CsCl-type MoAl by DFT (PBE) => net magnetic moment 0.00 μB per atom
CeYAl2O6 (Pmc21) by DFT (PBE) => formation energy -3.22 eV per atom
PbSnS2 (R-3m) by HSEsol => net magnetic moment 0.00 μB per atom
TiFe2Co4Al (P4/mmm) by r2SCAN meta-GGA => net magnetic moment 1.35 μB per atom
CaOsSn4 (I4/mcm) by r2SCAN meta-GGA => volume 24.2 Å³ per atom
Ni4O5 (P-3m1) by r2SCAN meta-GGA => formation energy -0.99 eV per atom
Ti2RhIrBi2 (P-4m2) by HSE06 hybrid DFT => calculated band gap 1.41 eV
Eu2CH2 (P-3m1) by r2SCAN meta-GGA => volume 15.9 Å³ per atom
La2MgVO6 (P21/c) by r2SCAN+U => net magnetic moment 0.10 μB per atom
Rb2AgNiF6 (Fm-3m) by r2SCAN meta-GGA => net magnetic moment 0.10 μB per atom
LiInTeSe (I212121) by r2SCAN+rVV10 => shear modulus 13 GPa, Young's modulus 35 GPa
TaNiOs2 (Cmcm) by r2SCAN meta-GGA => volume 14.0 Å³ per atom